Calculated properties

Crystal & Case & Method & Remark & Gain in potential energy (at 0.9 fs) [eV] & Gain in potential energy (at 5.5 fs) [eV] & Gain in potential energy (at 10.1 fs) [eV] & Gain in potential energy (at 15.1 fs) [eV] & Gain in potential energy (at 18.7 fs) [eV] & Gain in potential energy (at 23.3 fs) [eV] \\
\hline
(0001)-oriented graphite & one impact of a neutral 42 eV Ar atom, θ = 0° from the surface normal, impact parameters b1 = 0.70 Å and b2 = 0.72 Å (both top-layer C), T_slab = 0 K, depth = 0 at the topmost host atom, negative above & r²SCAN molecular dynamics & one trajectory, not a mean & -0.02 & 0.31 & 3.02 & 12.83 & 19.84 & 21.44 \\